LaCrSe3 [R-3] by HSE06 hybrid DFT → computed minimum direct band gap 0.764 eV, largest on-site spin moment 3.163 Bohr magnetons
L12 FePd3 [Pm-3m], at 2.5 GPa by HSE06 hybrid DFT → D(E) averaged from about 0.2 eV below to about 0.2 eV above E_F 0.323 states/eV per atom, spin polarisation near the Fermi level -51.76 %, largest on-site spin moment 3.840 Bohr magnetons; vs experiment: FePd3 (Pm-3m) at ambient pressure: ordered moment = 2.86 μB (for Fe, ordered alloy, neutron diffraction)
CuGeNS [R3m, No. 160] by r2SCAN meta-GGA → crystal density 3.739 g/cc, lattice parameter a 3.839 Å
Rb3KHg2Pb2 [Pm, No. 6] by r2SCAN meta-GGA → computed minimum direct band gap 0.442 eV
InGa3PAs2Sb [P1, No. 1] by LAK → computed band gap 0.93 eV
Ta3Ru3GeSi2 [P-62m] by SevenNet-0 (machine-learned potential) (remark: without LO-TO splitting) → highest optical phonon frequency at Γ 364 cm⁻¹
TiRuAl2 [F-43m, No. 216], +2.25% (111) biaxial strain by MACE-MPA-0 (machine-learned potential) → atomic volume 15.2 Å^3/atom
LaAuZnSb2 [P3m1, No. 156] by PET-OMat-S (machine-learned potential) → atomic volume 28.5 Å^3/atom
Sc4Fe3Pd [Cmmm, No. 65] by PET-OMat-S (machine-learned potential) (remark: doubtful: it relaxed to a cell whose proportions differ from the given one's by over 8%) → arithmetic mean of the Voigt and Reuss shear moduli 40.78 GPa, aggregate Young's modulus Y (VRH) 107.2 GPa, VRH Poisson's ratio 0.314, longitudinal acoustic velocity (polycrystalline average) 5.040 km/s, aggregate shear-wave velocity V_S 2.625 km/s, θ_D^el 347.7 K
Ir4PdNi [Amm2, No. 38] by MACE-MPA-0 (machine-learned potential) → formation energy 0.10 eV/atom
Zr6GaSi [P-6m2] by r2SCAN meta-GGA → atomic volume 20.3 Å^3/atom
Pb2Pt2SSe3 [P4mm, No. 99] by optB88-vdW → atomic volume 23.7 Å^3/atom